Computed values

r2SCAN on HSE06 geometries predicts that an interstitial Sc atom in diamond cubic Si (charge 0, spin 3/2, about Td symmetry, nucleus: Si with 4 Si at 2.32 to 2.45 Å and 1 Sc at 2.51 Å, 2.51 Å from the atom with the most spin, mean of 4 alike) (remark: the ground state is unsure; sensitive to the k-mesh) has a local spin population from Voronoi analysis of 0.054 electrons.